| Formula | Space group | Case | Functional | Remark | Result |
|---|---|---|---|---|---|
| amorphous indium gallium zinc oxide with an atomic ratio of In:Ga:Zn = 1:1:2 | - | O atom (of those within 4 Å) whose 1s level changes most at an O vacancy (charge +2) | LAK on r2SCAN geometries | such values missed their lab check; a learned potential made the glass; some sites aren't minima in HSE06; most sites include a lasting rearrangement of the glass | mean magnitude of the ¹⁷O quadrupolar coupling constant C_Q over the 3 sites coordinated by 2 In and 2 Zn 2.38 MHz; ¹⁷O quadrupole coupling constant magnitude C_Q averaged over the 3 sites where the ¹⁷O bonds to 1 In, 1 Ga and 1 Zn 4.87 MHz |
| heavily doped BP (F-43m) with 1.56% substitution of P by Ge ([Ge] = 6.7×10²⁰ cm⁻³) | - | regularly spaced neutral dopants, constrained to the pristine r2SCAN cell, no SO coupling | LAK on r2SCAN geometries | the same calculation in HSE06 missed its lab check | optical m* (undoped host, RBA, same hole density p) 0.398 mₑ; rigid-band unscreened plasma energy of the pristine host at equal hole density 1.52 eV |
| monoclinic ZrO₂ | - | complex of a Nb dopant on a Zr site and a Sc dopant on a Zr site, lowest formation energy configuration for each q | HSE | not checked against measurements | formation energy change ΔE_form of the defect in charge state 0 for a -1.5% hydrostatic change in cell volume -84 meV; formation energy change ΔE_form of the defect in charge state 0 for a +1.5% hydrostatic change in cell volume 80 meV; E_form(ε_biax = -2%) − E_form(ε_biax = 0), (001) plane, q = 0 -190 meV; E_form(ε_biax = +2%) − E_form(ε_biax = 0), (001) plane, q = 0 145 meV; formation energy change ΔE_form of the defect in charge state 0 (uniaxial stress ∥ [100], -1% strain) -25 meV; formation energy change ΔE_form of the defect in charge state 0 (uniaxial stress ∥ [100], +1% strain) 26 meV |
| rhombohedral Bi2Te3 | R-3m | Pd on Bi's site | r2SCAN+rVV10 | - | Bader charge of the Pd atom in charge state 0 0.01 e; Bader charge of the Pd atom in charge state -3 -0.29 e |
| vitreous MgSiO₃ | - | reaction Mg-O + NH3 → Mg-NH2 + H-O of one molecule with one Mg-O bond, bond length 1.88 Å, site chosen for a low product, attacked atom Mg (4 O), leaving atom O (1 Si, 2 Mg, at 118° and 119° to the bond) | r2SCAN+rVV10 | this method missed its lab check on reaction energies; a learned potential made the glass; other bonds change too; the search is unsure in glasses with a metal; the attacked bond doesn't fully break | ΔG_rxn (25 °C, each gas at 1 bar) -0.05 eV; ΔG_rxn (400 °C, each gas at 1 bar) 0.54 eV; ΔG_rxn (900 °C, each gas at 1 bar) 1.27 eV |
| amorphous In-Ga-Zn oxide (In:Ga:Zn = 3:1:1) | - | O atom (neighbours Ga at 1.92 Å (which has 3 O), Zn at 1.96 Å (4 O), In at 2.06 Å (5 O), In at 2.31 Å (5 O); 2.42 Å from the defect) at an O vacancy with one H 2.9 Å away (charge 0; as H on metal; the missing O was bonded to 2 In, 1 Ga and 1 Zn; the metals nearest to the vacant site are Ga at 1.6 Å, In at 2.2 Å, In at 2.3 Å, Zn at 2.4 Å and Ga at 3.2 Å) | HSE06 on r2SCAN geometries | a learned potential made the glass; the structure isn't a minimum in HSE06; it may ionize in a larger cell; this form is never the stable one in HSE06 | integrated s spin density within the atom's PAW sphere 0.008 electrons; p component of the local spin magnetization in the PAW sphere 0.068 electrons |
| romarchite (SnO) | - | complex of the O vacancy and an interstitial H atom, charge +1, Cs but nearly D2d symmetry, atom: the defect's H, with 4 Sn and 4 O as neighbours | r²SCAN | the H fills the vacancy | largest principal self-force constant with all other atoms frozen 2.68 eV/Å²; intermediate principal value of the onsite force-constant tensor Φ_ii (all other atoms clamped) 2.55 eV/Å²; smallest eigenvalue of the on-site force-constant matrix with all other atoms held fixed 0.64 eV/Å²; harmonic ZPE(H) − ZPE(D) 37 meV |
| otherwise H-covered Si(110) | - | band of the scissor of PH2 bonded to Si (one mode per cell) at the reacting site after the step PH3(g) → PH2* + H* (at two bonded surface atoms (bare Si and bare Si)), 1.3 nm² cell | r2SCAN+rVV10 | not checked against measurements; the product may have lower forms | infrared band strength per cell for out-of-plane polarisation 0.7 km/mol |
| amorphous indium gallium zinc oxide with an atomic ratio of In:Ga:Zn = 1:4:1 | - | Ga atom (bonded to 5 O; 3.70 Å from the defect) at interstitial H (charge -1; as H on metal; nearest metals Ga at 1.8 Å, In at 1.9 Å, Ga at 2.8 Å, Ga at 3.0 Å and Zn at 3.2 Å) | LAK on r2SCAN geometries | such values missed their lab check; a learned potential made the glass; usually not the lowest form at this charge | ⁷¹Ga quadrupole coupling C_Q (eQV_zz/h) -6.6 MHz |
| reaction Al(N(CH3)2)2I* → Al(N(CH3)2)I* + N(CH3)2* on Al-terminated D023-ZrAl3(110) | - | - | RPBE//rev-vdW-DF2 | this method puts whole depositions too far uphill | reaction energy E_rxn, non-interacting separate adsorbates -0.57 eV |
| cubic diamond (C) | - | complex of a C self-interstitial and a C self-interstitial, charge 0, C1 symmetry, further mode above the host's phonon bands: the 5th highest of 8 calculated, largest on a C with 4 C as neighbours | r²SCAN | the defect has a further local mode, which wasn't calculated | harmonic frequency 1425 cm-1 |
| pristine (110) face of RuO₂ | - | ordered monolayer of the alcohol C12H26O (R-OH → RO* + H*, R = dodecyl, H* on a surface anion), grafting density 2.55 molecules/nm², 1 per simulation cell | BEEF-vdW on rev-vdW-DF2 geometries | this kind of calculation missed its lab check; r2SCAN+rVV10's magnetism here may be an artefact; such changes were mostly too negative; without spin, though the layer may be magnetic | overlayer-induced change in work function ΔW -0.74 eV |
| HfZrO4 | Pc | Au on Hf's site, net spin 0 μB at charge +1 and 1 μB at charge 0 | r²SCAN | - | configuration coordinate displacement ΔQ for the +1/0 transition 3.89 amu^½ Å; peak atomic displacement for the +1/0 charge-state pair 0.44 angstrom |
| Ni₂Si | Pnma, no. 62 | Gaᵢ diffusion, short axis b, intermediate axis a, long axis c | r²SCAN | not checked against measurements; a lower path may be missing | energy barrier for migration parallel to [010] 1.23 eV; migration barrier in all three dimensions 1.50 eV; dissolution energy of Ga at the rate-limiting saddle point (reference: bulk gallium) 4.90 eV; interstitial migration energy E_m along a path that never takes a substitutional site 0.58 eV |
| dissociation of adsorbed SiH₃N(CH₃)₂ into adsorbed SiH₂N(CH₃)₂ and H on the Si-terminated C54-TiSi₂(111) surface precovered with 3.7 N(CH₃)₂/nm² | - | cell cross-section 1.36 nm^2 | rev-vdW-DF2 | the layer rearranges into a higher form than its reference, and a lower one may exist | Si-H bond length in the transition state (breaking bond) 2.05 angstrom; rigid-slab imaginary frequency at the first-order saddle point, given as a positive number 462 cm-1; q_Bader(ads) at the TS -0.95 e; ZPE difference between transition state and initial state -0.05 eV |
| amorphous indium gallium zinc oxide with an atomic ratio of In:Ga:Zn = 4:1:1 | - | O atom (bonded to 3 In; 2.64 Å from the defect) at interstitial H (charge +1; as a hydroxyl; nearest metals In at 2.4 Å, In at 2.6 Å, In at 2.7 Å, Ga at 2.8 Å and Ga at 2.8 Å) | LAK on r2SCAN geometries | such values missed their lab check; a learned potential made the glass; includes a lasting rearrangement of the glass | ¹⁷O quadrupole coupling C_Q (eQV_zz/h) 4.68 MHz |
| interstitial O near the interface of amorphous Al2O3 on β-Ga2O3(-201) | - | 3.1 Å into the amorphous Al2O3 from interface 1, bonded to 2 Al + 1 O at charge +2, bonded to 3 Al at charge -2 | TASK | one site in one model; its depth differs with its charge; the same calculation in HSE06 missed its lab check | spacing of the (q/q−1) and (q+1/q) charge transition levels, U_eff = ε(q/q−1) − ε(q+1/q), at q = +1 1.11 eV; spacing of the (q/q−1) and (q+1/q) charge transition levels, U_eff = ε(q/q−1) − ε(q+1/q), at q = 0 0.84 eV; spacing of the (q/q−1) and (q+1/q) charge transition levels, U_eff = ε(q/q−1) − ε(q+1/q), at q = -1 -0.08 eV |
| free-standing defect-free H-phase WSe₂ monolayer with one Ti adatom, at 2% biaxial tensile strain | - | - | HSE06+rVV10 on r2SCAN+rVV10 geometries | not checked against measurements; assumes that the spin changes freely; at its deepest site the atom has taken the place of one W, which it pushed off | E_b for penetration through the sheet, from the most stable site 2.02 eV |
| Ga vacancy near the SiO₂/GaN(1-100) interface | - | 1.5-Å depth into GaN relative to interface 2, bonded to 4 N atoms | HSE | one site in one model; shallow levels aren't counted; the defect moves or rebonds away from this site | preferred charge state in the p-type limit (Fermi level at the GaN VBM) 3 e; lowest-energy charge state with the Fermi level at the GaN CBM -3 e |
| Al₂Sc | Fd-3m, no. 227 | complex of an interstitial N atom and the Sc vacancy, in a hole beside the vacant site | r²SCAN | not checked against measurements | formation energy relative to that of another arrangement of the same pair -0.29 eV; defect formation energy relative to the lowest-energy N site at the Al-rich limit where a native defect becomes spontaneous 0.87 eV; defect formation energy relative to the lowest-energy N site at the Sc-rich limit where a native defect becomes spontaneous 2.99 eV; formation energy above that of the most favorable N site, for chemical potentials at the middle of their allowed range 1.93 eV |
| a 5-layer stack of MoSe2 in AbA BcB AbA BcB CaC stacking | - | sites lettered from the bottom, anions in capitals | HSE06 on r2SCAN+rVV10 geometries | not checked against measurements | conduction band minimum at 0.56 of the way along Γ–K relative to the top vacuum level -3.976 eV; contribution of layer 1 from the bottom to the conduction band minimum 10 %; contribution of layer 2 from the bottom to the conduction band minimum 25 %; contribution of layer 3 from the bottom to the conduction band minimum 39 %; contribution of layer 4 from the bottom to the conduction band minimum 21 %; contribution of layer 5 from the bottom to the conduction band minimum 5 % |
| reaction chd* → cyclo[CH2CHCHCHCHCH]* + H* on Rh(111) precovered with 11.9 H per nm² | - | 1.01 nm² cell, chd: 1,3-cyclohexadiene | RPBE//rev-vdW-DF2 | the clean surface's value is doubtful | difference in gas-referenced transition-state energy between the covered and clean surfaces (covered − clean) 0.82 eV |
| a 2-atom Mn cluster on bare InP(110) | - | lowest form found, unreacted with the surface | GGA-PBEsol | the same calculation in r2SCAN+rVV10 missed its lab check; an atom lies within the surface; a much lower form may have been missed; rests on an intact structure that is metastable against reacting with the surface; the heaped form may be barely stable, or a saddle | mean adsorption energy per atom relative to free atoms (positive = exothermic) 3.15 eV |
| non-polar orthorhombic (Pbcn) Hf0.5Zr0.5O2 with Zn on 6.25% of the cation sites and W on 6.25% of the cation sites | - | stress-free, one quasi-random Hf14Zr14Zn2W2O64 cell | GGA-PBEsol | not checked against measurements | E − E_Pca2_1 56.5 meV per formula unit |
| hydroxylated (0001) surface of hexagonal La₂O₃ with 10.0 OH groups per square nanometer | - | band of the O-H stretch of weakly hydrogen-bonded OH bonded to three La (the higher in wavenumber of 2 such; one mode per cell), supercell cross-section 1.2 nm² | rev-vdW-DF2 | one of several forms of this termination | average length of the stretching bonds 0.973 angstrom |
| rutile GeO2 | P42/mnm | As on Ge's site next to N on O's site, in its lowest form at each charge | r²SCAN | not checked against measurements | charge-state transition level (+1/0) referenced to the VBM 0.72 eV; pressure dependence of the (+1/0) level above E_V, d(E_T − E_V)/dP -2 meV/GPa; pressure coefficient of E_C − ε(+1/0) 54 meV/GPa |
| aqueous cleavage of the Si-O bond of Si(OH)2F-OH by two HF | - | microsolvated by 3 additional H2O, c(preassociated etchant) = 1 mol/L, associative path | DLPNO-CCSD(T)/CBS//B3LYP-D4 plus ωB97M-V/SMD solvation | this method missed its lab check | Gibbs free energy of the reactant complex relative to the separated reactants at 25 °C 21.9 kJ mol⁻¹; free energy of TS1 with respect to the isolated reactants at 25 °C (Si–F formation with 4 H transfers) 54.0 kJ mol⁻¹; Gibbs energy of the addition intermediate at 25 °C measured from the isolated reactants 15.2 kJ mol⁻¹; ΔG of TS2 vs. separated reactants (Si–O cleavage, 25 °C) 24.6 kJ mol⁻¹; relative Gibbs energy of the post-reaction complex (25 °C, separated reactants as zero) -7.2 kJ mol⁻¹ |
| hydroxylated (111) surface of bixbyite-type In₂O₃, bearing 3.4 bridging OH groups per square nanometre | - | reaction O-H* + O-InMe(dmp)* → (O)2In(dmp)* + CH4 (later ligand exchange; following O-H* + InMe2(dmp) → O-InMe(dmp)* + CH4; the grafted In is bonded to one O and one OH of the surface; dmp = 3-dimethylaminopropyl), periodic surface cell, 1.78 nm² | RPBE//r2SCAN+rVV10 | not checked against measurements; may be largely strain | reaction energy ΔE_r to the isolated products 0.96 eV; E_rxn, adsorbed final state, no desorption 1.06 eV; desorption energy of the volatile product -0.10 eV |
| clean (0001) surface of ruthenium | - | C atom (in C14H18Ru; bonded to H and 2 C, and to Ru of the surface; C-C 1.43 to 1.47 Å, C-surface Ru 2.19 Å) of reacted Ru(EtCp)2 (rearranged), surface coverage 0.99 nm⁻² | r2SCAN ΔSCF on r2SCAN+rVV10 geometries | not checked against measurements; other products may be lower | core-level C 1s binding-energy shift (relative to C bonded to H, 2 C and Ru in gaseous Ru(EtCp)2, the lower in binding energy of 2 such, after adding the adsorbate-free surface's work function) -1.02 eV; initial-state part of the C 1s shift (relative to C bonded to H, 2 C and Ru in gaseous Ru(EtCp)2, the lower in binding energy of 2 such, after adding the adsorbate-free surface's work function) 1.27 eV; final-state (screening) part of the C 1s shift (relative to C bonded to H, 2 C and Ru in gaseous Ru(EtCp)2, the lower in binding energy of 2 such, after adding the adsorbate-free surface's work function) -2.29 eV |
| Mo(110), with half a layer of O in threefold hollows (2×1) | - | one impact of a neutral 25 eV Ar atom, incident along the normal, aimed at a point 0.1 Å from the middle of the widest gap between the top atoms, on a line that passes 1.57 Å from Mo 0.1 Å below the top and 1.60 Å from Mo 0.1 Å below the top, slab at 0 K, at the moment of the greatest force on the projectile | r2SCAN molecular dynamics | one trajectory, not a mean | force felt by the impacting particle 21.8 eV/Å; r_NN(projectile–Mo) 1.83 angstrom; projectile depth d below the host's uppermost atom (d < 0 above it) -0.74 angstrom; kinetic energy (KE) of the impinging particle 9.59 eV |
| amorphous indium gallium zinc oxide with an atomic ratio of In:Ga:Zn = 3:2:1 | - | O atom (neighbours Ga at 1.80 Å (which has 4 O), Zn at 1.91 Å (5 O), Zn at 1.92 Å (4 O)), undefected host, quenched structure no. 5, broadening width 1 eV, energies corrected to reproduce the experimental peak in ZnO | r2SCAN with half a core hole | such values missed their lab check; a learned potential made the glass | oxygen K-edge XAS onset (0.25 Mb cross-section threshold) 532.70 eV; O K-edge XAS centroid (528–548 eV) 538.97 eV; O K-edge XANES peak energy (peak 1 of 2) 535.8 eV; O K-edge NEXAFS peak energy (2nd peak out of 2) 539.4 eV |
| Be-alloyed rock-salt SrO containing 4 Be in place of Sr per 16 formula units | - | one SQS realization, zero-stress geometry, s.g. P1 | r2SCAN+rVV10 | not checked against measurements | mean beryllium–ligand distance 1.577 angstrom; shortest Be–X bond (X = any bonded atom) 1.518 angstrom; CN_eff(Be) 3; maximum displacement of beryllium atoms from their ideal sites 1.61 angstrom; mean strontium–ligand distance 2.520 angstrom; shortest Sr–X bond (X = any bonded atom) 2.358 angstrom |